{"formula": "hexagonal Ta3SiC2", "sg": "P63/mmc, no. 194", "case": "oxygen interstitial defect", "xc": "r2SCAN", "binding energy of one added O atom [eV]": 2.41, "volume that one added O atom takes up [Å³]": 6.6, "change of the cell's net moment with one O atom added [μB]": 0.00}
{"formula": "monoclinic Cu4Dy4K2S9", "sg": "C2/m, no. 12", "xc": "HSE06", "remark": "4f levels left out", "calculated least direct gap [eV]": 1.99, "calculated band gap with spin-orbit coupling [eV]": 1.77}
{"formula": "NaCl-type barium monoxide", "xc": "r2SCAN+rVV10", "shear modulus [GPa]": 38, "Young's modulus [GPa]": 99, "measured": "shear modulus 36 GPa (cubic, single crystal, 298 K, Hill average from single-crystal moduli)"}
{"formula": "AgBSe2", "sg": "I-42d", "case": "Cr on B's site", "xc": "r2SCAN, against HSE06's band edges", "defect's donor level, below the conduction-band bottom [eV]": 2.18, "defect's acceptor level, above the valence-band top [eV]": 1.28, "defect's deepest level, from the nearer band edge [eV]": 1.28}
{"formula": "Nd3ZnN", "sg": "Pm-3m", "case": "(100) surface", "xc": "RPBE", "adsorption energy of H by RPBE [eV]": -0.68}
{"formula": "SbAsSe3", "sg": "P21/c", "xc": "r2SCAN+D4", "bulk modulus [GPa]": 18}
{"formula": "TaNbW", "sg": "Fmm2", "case": "dilute Au solute", "xc": "r2SCAN", "heat of solution of Au [eV]": 0.13, "heat of solution of Au at saturation [eV]": 0.98, "change of volume by one atom of Au [Å³]": -1.0}
{"formula": "orthorhombic Te2SO7", "sg": "Pmn21, no. 31", "xc": "G0W0 from r2SCAN", "calculated band gap by G0W0 [eV]": 5.78}
{"formula": "monoclinic BaSn2O4H2", "sg": "P21/m, no. 11", "xc": "the RPA on parting layers (on PBEsol's orbitals, with r2SCAN+rVV10's spacing and relaxation)", "exfoliation energy by the RPA [meV/Å²]": 24.5}
{"formula": "trigonal CaAs2O6", "sg": "P-31m, no. 162", "xc": "r2SCAN+rVV10", "density [g/cm³]": 4.64, "energy above competing phases [meV/atom]": -84, "cohesive energy [eV/atom]": 4.83}
{"formula": "rhombohedral Y2GeI2", "sg": "R-3m, no. 166", "xc": "QSGW", "least direct gap by QSGW [eV]": 1.14}
{"formula": "orthorhombic Cu3SiO4", "sg": "Cccm, no. 66", "case": "(112) facet", "xc": "r2SCAN+U+rVV10", "surface energy [J/m²]": 1.03}